Simulation summary

4H-SiC (P63mc), B on Si's site next to Mg on Si's site, 4H polytype, charge +1, spin 1, on the quasi-cubic site of Si and the quasi-cubic site of Si, about C1 symmetry, nucleus: C with 3 Si at 1.85 to 1.87 Å and 1 Mg at 2.21 Å, 3.36 Å from the atom with the most spin by DD-PBE0 on HSE06 geometries → A_iso(¹³C) 20.3 MHz, anisotropic ¹³C HFC A_aniso (A∥ = A_iso + 2A_aniso) 16.2 MHz, Voronoi spin population of the atom 0.349 electrons
C (Fd-3m), Cd on C's site, charge +1, spin 3/2, about Td symmetry, nucleus: C with 4 C at 1.52 to 1.54 Å, 3.66 Å from the atom with the most spin, mean of 12 alike by DD-PBE0 on HSE06 geometries → A_iso(¹³C) 2.15 MHz, anisotropic ¹³C HFC A_aniso (A∥ = A_iso + 2A_aniso) 0.58 MHz, Voronoi spin population of the atom 0.010 electrons
alpha-Al2O3 (R-3c), C on O's site next to C on O's site, charge +1, spin 1/2, about C1 symmetry, nucleus: C with 1 C at 1.32 Å and 3 Al at 2.04 to 2.10 Å, part of the defect, 1.32 Å from the atom with the most spin by DD-PBE0 on HSE06 geometries → A_iso(¹³C) -6.57 MHz, anisotropic ¹³C HFC A_aniso (A∥ = A_iso + 2A_aniso) 30.8 MHz, Voronoi spin population of the atom 0.283 electrons
monoclinic zirconium dioxide (P21/c), pair made of C at the O position and Sr at the Zr position (CO–SrZr), charge +1, spin 1/2, on the O site with 3 Zr at a mean 2.09 Å, about C1 symmetry, nucleus: C with 2 O at 1.35 to 1.44 Å, 3 Zr at 2.43 to 2.77 Å and 1 Sr at 2.54 Å, part of the defect and with the most spin by r2SCAN on HSE06 geometries (remark: this charge is never the stable one; in a test radical the isotropic part was over 25% off the all-electron value) → A_iso(¹³C) 155 MHz, anisotropic ¹³C HFC A_aniso (A∥ = A_iso + 2A_aniso) 60.9 MHz